r2SCAN on HSE06 geometries predicts that a Cd dopant on a Ga site (Cd(Ga)) in α-gallium mononitride (charge 0, spin 1/2, about Cs symmetry, nucleus: Ga with 4 N at 1.92 to 1.96 Å, 5.17 Å from the atom with the most spin, mean of 2 alike) has a ⁶⁹Ga quadrupolar coupling constant CQ of -7.16 MHz and a spin-up minus spin-down electron count in the atom's Voronoi cell of 0.002 electrons.
DD-PBE0 on HSE06 geometries predicts that Ca on Ga's site next to Hf on Ga's site in β-Ga2O3 (space group C2/m) (charge +1, spin 1/2, on the Ga site with 6 O at a mean 2.00 Å and the Ga site with 6 O at a mean 2.00 Å, about C1 symmetry, nucleus: Ga with 6 O at 1.94 to 2.08 Å, 4.35 Å from the atom with the most spin) has a ⁶⁹Ga quadrupolar coupling constant CQ of 12.1 MHz and a spin-up minus spin-down electron count in the atom's Voronoi cell of 0.000 electrons.